First-principles data

the Si3H8 adsorbate on the Si termination of Mo3Si(110) with an existing N(CH3)2 adlayer (3.7 N(CH3)2 nm⁻²) (slab area 1.35 × 10⁻¹⁴ cm² per cell) was studied in RPBE//rev-vdW-DF2 (remark: the same calculation in rev-vdW-DF2 missed its lab check on clean surfaces; the layer rearranges into a higher form than its reference, and a lower one may exist; an adsorbate has partly split; the search may have missed a lower arrangement of the layer), where its energy of adsorption (negative = exothermic) equals -0.16 eV.

Si(OEt)4 adsorbed on bare Ti(0001) (non-dissociative adsorption, θ = 0.84 nm⁻²) was studied in r2SCAN+rVV10 (remark: this method missed its lab check; the slab's magnetism is unchecked; the slab's magnetism is probably much exaggerated; at best metastable, as a reacted form is lower in r2SCAN+rVV10), where its adsorption energy, defined as E(adsorbate/surface) − E(surface) − E(free adsorbate) equals -2.27 eV.

Within rev-vdW-DF2, BH3* on Cl-precovered Ir(111), 7.8 Cl nm⁻² (slab area 1.03 × 10⁻¹⁴ cm² per cell) (remark: this method missed its lab check on clean surfaces; the layer rearranges into a higher form than its reference, and a lower one may exist; the search may have missed a lower arrangement of the layer) is found to have an energy of adsorption (negative = exothermic) of -1.84 eV and a change in adsorption energy relative to the clean surface (positive = weaker binding) of 0.95 eV.

Within r2SCAN+rVV10//rev-vdW-DF2, H2 adsorbed on the silicon-terminated (112) face of tetragonal WSi2 already covered with 8.0 chlorine atoms per square nanometer (slab area 1.24 × 10⁻¹⁴ cm² per cell) (remark: the same calculation in rev-vdW-DF2 missed its lab check on clean surfaces; the surface itself rearranges; the layer has a lower arrangement that the search missed; may include a further rebuilding of the surface) is found to have an energy of adsorption (negative = exothermic) of -0.11 eV and a change in adsorption energy relative to the clean surface (positive = weaker binding) of -0.05 eV.

ZrCl4 adsorbed on F-terminated Si(111), with one F on each top Si atom (non-dissociative adsorption, θ = 0.87 nm⁻²) was studied in RPBE-D3//r2SCAN+rVV10 (remark: not checked against measurements; an idealized termination; at best metastable, as a reacted form is lower in r2SCAN+rVV10), where its adsorption energy, defined as E(adsorbate/surface) − E(surface) − E(free adsorbate) equals -0.25 eV.

HBr adsorption on AlN(10-10) bearing Al–NH2 and N–H terminations, one per top atom (non-dissociative adsorption, θ = 1.08 nm⁻²) was studied in ωB97M-V//r2SCAN+rVV10 (remark: not checked against measurements; at best metastable, as a reacted form is lower in r2SCAN+rVV10), where its adsorption energy, defined as E(adsorbate/surface) − E(surface) − E(free adsorbate) equals -0.23 eV.

adsorbed HCHO on Ru(0001) bearing 1.3 preadsorbed 2,3-dimethylbutadiene (dmbd) molecules per nm² (1.59 nm² cell, dmbd: 2,3-dimethylbutadiene) was studied in RPBE//rev-vdW-DF2 (remark: the same calculation in rev-vdW-DF2 missed its lab check on clean surfaces), where its energy of adsorption (negative = exothermic) equals -0.56 eV.

Within RPBE//rev-vdW-DF2, NiCl2 adsorbed on Ni-terminated δ-Ni2Si(100) (axes b < a < c) precovered with 5.7 Cl per nm² (1.05 nm² cell) (remark: the same calculation in rev-vdW-DF2 missed its lab check on clean surfaces; an adsorbed state may be short-lived; it may split as it lands) is found to have an energy of adsorption (negative = exothermic) of -1.76 eV and a change in adsorption energy relative to the clean surface (positive = weaker binding) of 0.98 eV.

CH4 adsorbed on Si-terminated NbSi2(10-12) precovered with 15.6 Si per nm² (1.53 nm² cell) was studied in rev-vdW-DF2 (remark: this method missed its lab check on clean surfaces; an adsorbed state may be short-lived; the layer has a lower arrangement that the search missed; the layer is metastable), where its energy of adsorption (negative = exothermic) equals -0.22 eV and its change in adsorption energy relative to the clean surface (positive = weaker binding) equals -0.08 eV.

C2H4 adsorbed on the mixed aluminum/rhodium-terminated (110) face of RhAl already carrying 11.9 aluminum adatoms per square nanometer (slab area 1.01 × 10⁻¹⁴ cm² per cell) was studied in rev-vdW-DF2 (remark: this method missed its lab check on clean surfaces), where its energy of adsorption (negative = exothermic) equals -1.03 eV and its change in adsorption energy relative to the clean surface (positive = weaker binding) equals 0.07 eV.

Within rev-vdW-DF2//r2SCAN+rVV10, pyridine adsorbed on α-cristobalite SiO2(101) with 4.9 Cl per nm² (non-dissociative adsorption, θ = 0.61 nm⁻²) (remark: not checked against measurements) is found to have an adsorption energy, defined as E(adsorbate/surface) − E(surface) − E(free adsorbate) of -0.33 eV.

Within HSE06-D3//r2SCAN+rVV10, hexafluorobutadiene adsorbed on hydroxylated β-Ga2O3(010), with 5.8 terminal OH and 5.8 bridging OH per nm² (non-dissociative adsorption, θ = 0.73 nm⁻²) (remark: not checked against measurements) is found to have an adsorption energy, defined as E(adsorbate/surface) − E(surface) − E(free adsorbate) of -0.50 eV.